Computed values

| crystal | system | theory | remark | thermochemical threshold at 0 K [eV] |
|---|---|---|---|---|
| gas-phase ion-pair formation e⁻ + Hf(iPr)(OMe)3 → Hf(OMe)3⁺ + iPr⁻ + e⁻ | - | ωB97M-V//ωB97X-D3(BJ) | not checked against measurements | 9.22 |
| gas-phase ion-pair formation e⁻ + thiophene → C4H3S⁺ (SMILES [c]1ccsc1) + H⁻ + e⁻ | - | PBE0-D3(BJ)//ωB97X-D3(BJ) | not checked against measurements; a ground state's spin is unsure | 12.97 |
| gas-phase dissociative ionization e⁻ + Fe(chd)(CO)2 → Fe(chd)(CO) + CO⁺ + 2 e⁻ | chd: 1,3-cyclohexadiene | r²SCAN-D4//ωB97X-D3(BJ) | not checked against measurements; the double hybrid and the other functionals disagree; a ground state's spin is unsure | 15.60 |
| gas-phase dissociative ionization e⁻ + RuMe3 → RuMe2 + CH3⁺ + 2 e⁻ | - | CCSD(T)//ωB97X-D3(BJ) | not checked against measurements | 12.30 |
| electron attachment to an isolated HNO3 molecule with dissociation into neutral NO2 and the OH⁻ anion | parent molecule: nitric acid | PBE0-D3(BJ)//ωB97X-D3(BJ) | not checked against measurements | 0.50 |
| the gas-phase dissociative ionization e⁻ + Ti(NMe2)(OH) → Ti(NMe2) + OH⁺ + 2 e⁻ | - | r²SCAN-D4//ωB97X-D3(BJ) | not checked against measurements; a ground state's spin is unsure | 18.20 |
| electron-impact ion-pair formation from gas-phase GeH4 giving GeH3⁺ and H⁻ | - | ωB97M-V//ωB97X-D3(BJ) | not checked against measurements | 10.69 |
| dipolar dissociation (DD) channel e⁻ + Rh(OH)3 → [OH]⁻ + [Rh(OH)2]⁺ + e⁻ (gas phase) | - | PBE0-D3(BJ)//ωB97X-D3(BJ) | not checked against measurements; a ground state's spin is unsure | 10.22 |
| gas-phase DEA channel InH2(AsH3) + e⁻ → InH2⁻ + AsH3 | - | B2GP-PLYP-D3(BJ)//ωB97X-D3(BJ) | not checked against measurements | -1.00 |
| gas-phase dissociative ionization e⁻ + ZrCl4(PMe3) → ZrCl4 + PMe3⁺ + 2 e⁻ | - | r²SCAN-D4//ωB97X-D3(BJ) | not checked against measurements | 8.52 |
| the gas-phase dissociative electron attachment e⁻ + AlMe2(NHtBu) → AlMe(NHtBu) + CH3⁻ | - | r²SCAN-D4//ωB97X-D3(BJ) | not checked against measurements | 3.38 |
| gas-phase dissociative electron attachment e⁻ + Ti(NMe2)(OH) → Ti(NMe2)⁻ + OH | - | ωB97M-V//ωB97X-D3(BJ) | not checked against measurements | 4.45 |